Calculated properties

We ran r2SCAN meta-GGA on Ir2Ni in C2/m, no. 12 and found that its average distance from the Ir site to its 12 nearest neighbors is 2.658 angstrom.
When IrAgCu2 in P2/m is calculated with DFT (PBEsol), the average distance from the Ir site to its 12 nearest neighbors is 2.675 angstrom.
We ran r2SCAN meta-GGA on Al5IrTi2 in C2/m, no. 12 and found that its average distance from the Ir site to its 12 nearest neighbors is 2.787 angstrom.
When Ir2W in C2/m, no. 12 is calculated with r2SCAN meta-GGA, the average distance from the Ir site to its 12 nearest neighbors is 2.747 angstrom.